{"compound": "HCOOH adsorbed on hydroxylated α-Al2O3(0001), with 15.3 bridging OH per nm²", "system": "coverage 0.73 per nm², intact", "method": "HSE06-D3//r2SCAN+rVV10", "remark": "not checked against measurements", "adsorption energy (negative if bound) [eV]": -1.01}
{"compound": "GeH4 on a fluorinated monoclinic HfO2(001) slab with 7.6 F in bridging sites per nm²", "system": "adsorbed without dissociation, 0.95/nm²", "method": "r2SCAN+rVV10", "remark": "not checked against measurements; one of several forms of this termination; the surface is metastable, as it has a lower form", "adsorption energy (negative if bound) [eV]": -0.45}
{"compound": "Mo(NMe2)4 adsorbed on hydroxylated monoclinic ZrO2(-111), with 4.5 bridging OH per nm²", "system": "adsorbed without dissociation, 0.75/nm²", "method": "HSE06-D3//r2SCAN+rVV10", "remark": "not checked against measurements; at best metastable, as a reacted form is lower in r2SCAN+rVV10; a bond of the surface opens", "adsorption energy (negative if bound) [eV]": -1.66}
{"compound": "adsorbed F atom on Co(0001)", "method": "r2SCAN+rVV10//rev-vdW-DF2", "remark": "the same calculation in rev-vdW-DF2 missed its lab check", "adsorption energy (negative if bound) [eV]": -4.57, "formation energy (against HF(g) and H2(g)) [eV]": -0.90}
{"compound": "SiHCl3/Si(100)-(2×1) with NH2 and H on opposite ends of each dimer and every NH2 on the same side of the row", "system": "adsorbed without dissociation, 0.85/nm²", "method": "RPBE-D3//r2SCAN+rVV10", "remark": "not checked against measurements; distant slab atoms move, so it may depend on the cell's size", "adsorption energy (negative if bound) [eV]": -0.37}
{"compound": "AlMe2F adsorbed on α-cristobalite SiO2(101) with 4.9 single silanols per nm²", "system": "adsorbed without dissociation, 0.61/nm²", "method": "RPBE-D3//r2SCAN+rVV10", "remark": "the same calculation in r2SCAN+rVV10 missed its lab check; counts from the monomer, though the vapour can be largely dimers", "adsorption energy (negative if bound) [eV]": -1.22}
{"compound": "EtSH adsorbed on β-Si3N4(0001) with 6.0 NH2 and 6.0 NH per nm²", "system": "adsorbed without dissociation, 0.67/nm²", "method": "HSE06-D3//r2SCAN+rVV10", "remark": "not checked against measurements", "adsorption energy (negative if bound) [eV]": -0.46}
{"compound": "HI/Mo(110)", "method": "rev-vdW-DF2", "remark": "this method missed its lab check; some starts fell apart, so it may be short-lived", "adsorption energy (negative if bound) [eV]": -0.91}
{"compound": "atomic O adsorbed on Cu(100), with half a layer of Cl in fourfold hollows (c(2×2))", "system": "adsorbate density 0.99 nm^-2", "method": "RPBE", "remark": "not checked against measurements", "adsorption energy (negative if bound) [eV]": -3.39, "adsorption energy (against half a free O2 molecule) [eV]": -0.49}
{"compound": "AlCl3 adsorbed on bare Ru(10-10)", "system": "coverage 1.09 per nm², intact", "method": "r2SCAN+rVV10", "remark": "this method missed its lab check; counts from the monomer, though the vapour can be largely dimers", "adsorption energy (negative if bound) [eV]": -3.64}